H-terminated Si(110) (one H per surface Si atom), those unreacted Si-H bonds that were held in place (7 per cell) around the step Si-H* + MoO2Cl2 → Si-MoO2Cl* + HCl, 1.3 nm² supercell | finite-field PBEsol (remark: not checked against measurements; another conformer than in r2SCAN+rVV10; each bond is taken as a local mode) | total integrated IR intensity of their stretching bands before the step (out-of-plane polarization): 55 km/mol
4H-SiC(0001) with 1 ML of H atop the surface Si atoms, those unreacted Si-H bonds that were held in place (7 per cell) around the step Si-H* + HfCl4 → Si-HfCl3* + HCl, 1.0 nm² supercell | finite-field PBEsol (remark: not checked against measurements; each bond is taken as a local mode) | total integrated IR intensity of their stretching bands before the step (out-of-plane polarization): 87 km/mol
hydroxylated monoclinic HfO2(-111), with 2.3 terminal OH and 2.3 bridging OH per nm², those unreacted O-H bonds that were held in place (3 per cell) around the step Mo(CO)6 → Mo(CO)5* + CO, 1.3 nm² cell | finite-field PBEsol (remark: not checked against measurements; the product may have lower forms; each bond is taken as a local mode) | sum of the infrared intensities of their stretching vibrations after the step, for light polarized along the surface normal: 74 km/mol